Computed values

## Cu (space group Fm-3m), interstitial C paired with Si substituting for Cu, 108-site supercell, pair separation 3.29 Å, 3 common host neighbors, C coordinated by 6 Cu
r2SCAN results
remark: not checked against measurements
binding energy (positive for attraction): -0.132 eV